Simulation summary

Formula; System; Theory; Remark; A_iso(⁶⁷Zn) [MHz]; ⁶⁷Zn HFC tensor principal value of least magnitude [MHz]; Principal ⁶⁷Zn hyperfine coupling constant of intermediate magnitude [MHz]; Largest-magnitude principal component of the zinc-67 hyperfine interaction [MHz]
amorphous InGaZnO4 cooled from the melt at 3 K/ps; "Zn atom (neighbours O at 1.89, 1.92, 1.95 and 2.08 Å; nearest metal Ga at 3.15 Å; 2.8 Å from the defect) at interstitial H (charge 0; as H on metal; nearest metals Zn at 1.7 Å, Ga at 2.1 Å, Zn at 2.8 Å, Ga at 3.2 Å and In at 3.4 Å)"; LAK on r2SCAN geometries; "a learned potential made the glass; the isotropic part lacks core polarization; this form is never the stable one in HSE06"; -4.3; -3.9; -4.4; -4.6
amorphous oxide of In and Zn in the atomic ratio 1:5; "Zn atom (neighbours O at 1.94, 1.98 and 2.02 Å; H at 1.68 Å; nearest metal Zn at 2.97 Å; 1.68 Å from the defect) at interstitial H (charge 0; as H on metal; nearest metals Zn at 1.7 Å, Zn at 1.7 Å, In at 2.8 Å, Zn at 3.0 Å and In at 3.0 Å)"; LAK on r2SCAN geometries; "a learned potential made the glass; the structure isn't a minimum in HSE06; the isotropic part lacks core polarization; this form is never the stable one in HSE06"; -6.3; 1.3; -9.3; -11.1
amorphous Ga-Zn oxide (Ga:Zn = 1:5); "Zn atom (neighbours O at 1.94, 1.95, 1.98 and 1.99 Å; nearest metal Ga at 3.03 Å; 4.55 Å from the defect) at an O vacancy (charge +1; the missing O was bonded to 1 Ga and 2 Zn; nearest metals Ga at 1.8 Å, Zn at 2.0 Å, Zn at 2.7 Å, Zn at 2.8 Å and Zn at 2.8 Å)"; r²SCAN; "not checked against measurements; a learned potential made the glass; the isotropic part lacks core polarization; this form is never the stable one in HSE06"; 8.1; 7.2; 7.9; 9.2
amorphous In-Zn oxide (In:Zn = 1:3); "Zn atom (neighbours O at 1.94, 1.98, 2.02 and 2.06 Å; nearest metal Zn at 2.64 Å; 3.96 Å from the defect) at an O vacancy holding two H (charge +1; as two H on metals; the missing O was bonded to 1 In and 3 Zn; nearest metals In at 1.9 Å, Zn at 2.1 Å, Zn at 2.2 Å, Zn at 2.4 Å and In at 3.3 Å)"; LAK on r2SCAN geometries; "a learned potential made the glass; the structure isn't a minimum in HSE06; the isotropic part lacks core polarization; this form is never the stable one in HSE06"; -14.5; -11.9; -14.6; -17.0
amorphous In-Ga-Zn-O (In:Ga:Zn = 1:1:4); "Zn atom (neighbours O at 1.97, 2.02, 2.03, 2.22 and 2.35 Å; H at 1.88 Å; nearest metal Zn at 2.99 Å; 1.88 Å from the defect) at interstitial H (charge 0; as H on metal; nearest metals Zn at 1.8 Å, Zn at 1.9 Å, Zn at 2.9 Å, Zn at 2.9 Å and Ga at 3.2 Å)"; HSE06 on r2SCAN geometries; "a learned potential made the glass; the isotropic part lacks core polarization; this form is never the stable one in HSE06"; -41.3; -33.2; -40.9; -49.9
amorphous In-Ga-Zn-O (In:Ga:Zn = 1:3:6); "Zn atom (neighbours O at 1.90, 1.92, 1.93 and 1.94 Å; nearest metal Zn at 2.89 Å; 4.36 Å from the defect) at an O vacancy holding two H (charge +1; as two H on metals; the missing O was bonded to 4 Zn; nearest metals Zn at 1.8 Å, Zn at 2.1 Å, Zn at 2.5 Å, Zn at 2.8 Å and Ga at 3.4 Å)"; LAK on r2SCAN geometries; "a learned potential made the glass; the structure isn't a minimum in HSE06; the isotropic part lacks core polarization; this form is never the stable one in HSE06"; -45.3; -32.2; -38.5; -65.1
amorphous oxide of Ga and Zn in the atomic ratio 1:1; "Zn atom (neighbours O at 1.99, 2.03, 2.05, 2.12 and 2.21 Å; nearest metal Ga at 2.97 Å; 4.72 Å from the defect) at an O vacancy (charge +1; the missing O was bonded to 2 Ga and 1 Zn; nearest metals Ga at 1.7 Å, Ga at 2.9 Å, Zn at 3.0 Å, Ga at 3.0 Å and Ga at 3.7 Å)"; LAK on r2SCAN geometries; "not checked against measurements; a learned potential made the glass; the isotropic part lacks core polarization; this form is never the stable one in HSE06"; 14.6; 14.1; 14.4; 15.4
amorphous In-Ga-Zn-O (In:Ga:Zn = 2:3:1); "Zn atom (neighbours O at 1.88, 1.91, 2.09 and 2.18 Å; nearest metal Ga at 2.90 Å; 5.64 Å from the defect) at an O vacancy holding one H (charge 0; as H on metal; the missing O was bonded to 1 In and 2 Ga; nearest metals In at 2.0 Å, Zn at 2.2 Å, In at 3.1 Å, Ga at 3.2 Å and Ga at 3.2 Å)"; LAK on r2SCAN geometries; "not checked against measurements; a learned potential made the glass; the isotropic part lacks core polarization; this form is never the stable one in HSE06"; 22.3; 11.4; 20.6; 35.1
amorphous In-Ga-Zn-O (In:Ga:Zn = 5:1:6); "Zn atom (neighbours O at 1.88, 1.93, 1.98 and 2.07 Å; nearest metal Zn at 2.74 Å; 4.34 Å from the defect) at interstitial H (charge 0; as H on metal; nearest metals Zn at 1.7 Å, Zn at 2.0 Å, Zn at 2.5 Å, In at 2.6 Å and Zn at 3.0 Å)"; r²SCAN; "a learned potential made the glass; the structure isn't a minimum in HSE06; the isotropic part lacks core polarization; this form is never the stable one in HSE06"; -11.0; -5.6; -12.4; -15.0
amorphous In-Ga-Zn-O (In:Ga:Zn = 1:1:2); "Zn atom (neighbours O at 1.94, 1.95 and 1.99 Å; nearest metal Zn at 2.85 Å; 1.87 Å from the defect) at an O vacancy (charge +1; the missing O was bonded to 1 In, 1 Ga and 2 Zn; nearest metals Zn at 1.9 Å, Zn at 1.9 Å, In at 2.2 Å, Ga at 2.9 Å and Ga at 3.6 Å)"; r²SCAN; "not checked against measurements; a learned potential made the glass; it may ionize in a larger cell; the isotropic part lacks core polarization; this form is never the stable one in HSE06"; 177; 169; 170; 193
amorphous In-Ga-Zn oxide (In:Ga:Zn = 5:1:3); "Zn atom (neighbours O at 2.02, 2.03, 2.10, 2.16 and 2.42 Å; H at 1.74 Å; nearest metal Zn at 2.98 Å; 1.74 Å from the defect) at interstitial H (charge 0; as H on metal; nearest metals Zn at 1.7 Å, In at 2.7 Å, In at 2.9 Å, Zn at 2.9 Å and In at 3.5 Å)"; HSE06 on r2SCAN geometries; "a learned potential made the glass; the structure isn't a minimum in HSE06; the isotropic part lacks core polarization; this form is never the stable one in HSE06"; 1.4; -2.6; -14.0; 20.9
amorphous oxide of Ga and Zn in the atomic ratio 1:2; "Zn atom (neighbours O at 1.94, 1.99, 2.02 and 2.07 Å; nearest metal Ga at 3.00 Å; 3.81 Å from the defect) at interstitial H (charge 0; as H on metal; nearest metals Zn at 1.7 Å, Zn at 1.9 Å, Ga at 2.9 Å, Zn at 3.6 Å and Ga at 3.7 Å)"; r²SCAN; "a learned potential made the glass; the structure isn't a minimum in HSE06; the isotropic part lacks core polarization; this form is never the stable one in HSE06"; -5.9; -4.9; -6.0; -6.9